DFT results

Ti2Pd3Ag in P4mm, on the lattice of Hf2Pd3Ag by DFT-LDA => average DOS within approximately ±0.2 eV of the Fermi level 0.500 states/eV per atom
La1 Pd1 Sn1 in P63/mmc by HSE06 hybrid DFT => average DOS within approximately ±0.2 eV of the Fermi level 0.629 states/eV per atom, modulus of rigidity (Hill average) 33.84 GPa, aggregate Young's modulus Y (VRH) 88.07 GPa, isotropic Poisson ratio (VRH) 0.301, longitudinal sound speed in the polycrystalline material 3.839 km s⁻¹, transverse acoustic velocity v_T in polycrystalline form 2.048 km s⁻¹
Cd2 La1 in Fd-3m by OFR2 => average DOS within approximately ±0.2 eV of the Fermi level 0.628 states/eV per atom
C3 Hf2 Nb1 in P-3m1, +0.8% uniaxial deformation along [0001] by DFT (PBEsol) => average DOS within approximately ±0.2 eV of the Fermi level 0.267 states/eV per atom, energy difference ΔE with respect to the unstrained lattice 1.133 meV atom⁻¹, applied uniaxial stress (σ > 0 for tension) 3.618 GPa
ordered Mg0.5Cd1.5Pd in P6/mmm by WC => average DOS within approximately ±0.2 eV of the Fermi level 0.399 states/eV per atom
YRuZn2 in I4/mmm by rev-vdW-DF2 => average DOS within approximately ±0.2 eV of the Fermi level 0.366 states/eV per atom, Fermi velocity averaged over the Fermi surface 6.140 10⁵ m/s
Au1 In1 Sn1 in Ima2 by DFT-LDA => average DOS within approximately ±0.2 eV of the Fermi level 0.444 states/eV per atom
Al1 H6 Ti1 in R-3, using the CrAlH6 cell parameters by r2SCAN meta-GGA (remark: doubtful: the run may have ended in a false, metastable or unconverged electronic or spin state) => average DOS within approximately ±0.2 eV of the Fermi level 0.385 states/eV per atom
YSc2GaO in P4/mmm by DFT (PBEsol) => average DOS within approximately ±0.2 eV of the Fermi level 0.645 states/eV per atom, modulus of rigidity (Hill average) 61.73 GPa, aggregate Young's modulus Y (VRH) 154.8 GPa, c11 192.2 GPa, c12 81.79 GPa, c13 46.88 GPa
C15 CaAl2 in Fd-3m by DFT (PBEsol) => average DOS within approximately ±0.2 eV of the Fermi level 0.475 states/eV per atom, ħω_p (directional average) 5.876 eV, directionally averaged resistivity–mean free path product 11.38 10⁻¹⁶ Ω m²
In1 Ta3 in P4/mmm by DFT-LDA => average DOS within approximately ±0.2 eV of the Fermi level 0.536 states/eV per atom, Fermi velocity averaged over the Fermi surface 3.623 10⁵ m/s
Cu1 Mo1 Ti1 in P4/nmm, under biaxial strain of -0.75% in the (100) plane by DFT (PBEsol) => average DOS within approximately ±0.2 eV of the Fermi level 0.523 states/eV per atom, ħω_p (directional average) 4.703 eV, directionally averaged resistivity–mean free path product 10.98 10⁻¹⁶ Ω m², energy difference ΔE with respect to the unstrained lattice 1.658 meV atom⁻¹, avg. in-plane stress (+ = tension) -2.501 GPa
In1 La1 Mg1 Zn2 in I-4m2 by TM (remark: doubtful: the cell isn't fully relaxed) => average DOS within approximately ±0.2 eV of the Fermi level 0.595 states/eV per atom
La1 N1 Sn1 in P4/nmm by DFT-LDA => average DOS within approximately ±0.2 eV of the Fermi level 0.883 states/eV per atom
vanadium diarsenide in P6422 by v2-sregTM => average DOS within approximately ±0.2 eV of the Fermi level 0.681 states/eV per atom
In1 P1 Pd5 in P4/mmm by DFT-LDA => average DOS within approximately ±0.2 eV of the Fermi level 0.153 states/eV per atom
Ge1 Ir3 Pt3 Si2 in P-62m by r2SCAN meta-GGA => average DOS within approximately ±0.2 eV of the Fermi level 0.619 states/eV per atom
Al2 In1 N1 Sb2 in Cm, using the InGa2NSb2 cell parameters by DFT (PBEsol) => average DOS within approximately ±0.2 eV of the Fermi level 0.176 states/eV per atom
Hf5Pt3 in P-4m2, on the lattice of Ti5Pt3 by HSE06 hybrid DFT (remark: doubtful) => average DOS within approximately ±0.2 eV of the Fermi level 0.376 states/eV per atom
Ni1 Ti2 W1 in Fm-3m, +0.5% uniaxial deformation along [001] by r2SCAN meta-GGA => average DOS within approximately ±0.2 eV of the Fermi level 0.444 states/eV per atom, Fermi velocity averaged over the Fermi surface 3.205 10⁵ m/s, energy difference ΔE with respect to the unstrained lattice 0.262 meV atom⁻¹, applied uniaxial stress (σ > 0 for tension) 1.149 GPa
SnCd3SSe3 in R3m, at 0.5 GPa by LAK => average DOS within approximately ±0.2 eV of the Fermi level 0.081 states/eV per atom
Hf3Te2 in I4/mmm, +4.5% uniaxial strain along [100] by rev-vdW-DF2 => average DOS within approximately ±0.2 eV of the Fermi level 0.537 states/eV per atom, energy difference ΔE with respect to the unstrained lattice 15.07 meV atom⁻¹, applied uniaxial stress (σ > 0 for tension) 4.419 GPa
Au8 Ni1 in I4/mmm by HSE06 hybrid DFT => average DOS within approximately ±0.2 eV of the Fermi level 0.274 states/eV per atom
Pd1 Rh1 Ti4 in P4/mmm, under biaxial strain of -3% in the (001) plane by SCAN => average DOS within approximately ±0.2 eV of the Fermi level 0.575 states/eV per atom